Calculated properties

| Compound | Space group | Functional | Remark | Formation energy per atom [eV/atom] |
|---|---|---|---|---|
| monoclinic fergusonite NbLuO4 | - | SevenNet-0 (machine-learned potential) | - | -3.16 |
| Sn5In7 | Pmm2 | r2SCAN+SOC | - | 0.10 |
| FrCrTe2 | R-3m | r2SCAN meta-GGA | - | -0.75 |
| Sn4WC5 | P3m1 | HSE06 hybrid DFT | doubtful: it includes the strain energy of another functional's geometry | 0.88 |
| ordered Mg0.25Cd0.75Se | C2/m | optPBE-vdW | - | -0.69 |
| IrPt4Al5 | P4/mmm | BLYP | - | -1.00 |
| MgPbZnSe3 | P3m1 | TM | doubtful: the cell isn't fully relaxed | -0.72 |
| WK2Cl4I2 | I4/mmm | PET-OMat-S (machine-learned potential) | - | -1.28 |
| Co2MgB2 | I4/mmm | TM | - | -0.29 |
| Hg3BeSe2Te2 | Pmm2 | DFT (PBEsol) | - | -0.23 |
| RhCa8 | Fm-3m | vdW-DF-cx | - | -0.12 |
| CsTaBr3 | P63/mmc | PET-MAD-S 1.6 (machine-learned potential) | - | -1.19 |
| Sn3Pd4Hf | R-3m | r2SCAN-L | - | -0.44 |
| BaSbTe2F | P21/c | rVV10 | - | -1.61 |
| HfPbS3 | Pm-3m | RPA@r2SCAN | - | -1.15 |
| Sn4CdZn3As6Sb2 | P1 | SevenNet-0 (machine-learned potential) | - | -0.15 |